Formula & Symmetry & System & Functional & Remark & E$_{vac}$ − E$_{F}$ [eV] \\
\hline
titanium carbide Ti$_{2}$C & - & thin film exposing the (100) face, ~10 Å thick, outermost Ti replaced by Zr & HSE06 & doubtful & 3.6 \\
CaYSeS & R3m & (11-20) surface, 4.0 Å film & TM & - & 2.7 \\
CrIr2Pd & R-3m & (11-20) surface, 13.4 Å film & HSE06 & - & 4.7 \\
copper indium selenide Cu$_{3}$InSe$_{4}$ & No. 121 & (100)-oriented surface, 14.0 Å slab & r2SCAN & - & 5.2 \\
TaNbNi & Fddd & (010) surface, 6.3 Å film & HSE06 & - & 4.3 \\
PtSi & - & (101) film, about 8 Å thick, with Co for the outermost Pt & optB86b-vdW & - & 4.4 \\
Zr-Co-Ni compound Zr$_{2}$CoNi & No. 11 & (100)-oriented surface, 9.8 Å slab & rVV10 & - & 3.9 \\
Zr3GaO & Cmcm & (100) surface, 5.2 Å film & r2SCAN & - & 3.3 \\
ruthenium zinc silicide RuZn$_{2}$Si & - & thin film exposing the (10$\bar{1}$0) face, roughly 10 angstroms thick, using the ordered phase's crystallographic axes & BEEF-vdW & - & 4.5 \\
Pd-Au-Bi compound Pd$_{4}$Au$_{4}$Bi & No. 139 & (110)-oriented surface, 12.3 Å slab & r2SCAN & - & 5.1 \\
BaPt$_{2}$AsSb(010) surface & No. 11 & 9.3 Å slab & WC & - & 3.8 \\
Mg-Rh compound MgRh$_{2}$ & - & thin film exposing the (10$\bar{1}$0) face, ~13 Å thick, outermost Mg replaced by In & HSE06 & - & 4.5 \\
Hf-Mo-Zn compound Hf$_{2}$MoZn$_{2}$ & No. 65 & (100)-oriented surface, 3.6 Å slab & PBEsol & - & 3.6 \\
strontium zinc germanide SrZn$_{2}$Ge$_{2}$ & No. 129 & (100)-oriented surface, 6.5 Å slab & rev-vdW-DF2 & - & 4.1 \\
Ti-V-Mo compound TiV$_{2}$Mo & No. 225 & (110)-oriented surface, 6.5 Å slab & PBEsol & - & 4.7 \\
Mo-Pt compound MoPt$_{4}$ & No. 87 & (100)-oriented surface, 12.4 Å slab & r2SCAN+SOC & - & 5.3 \\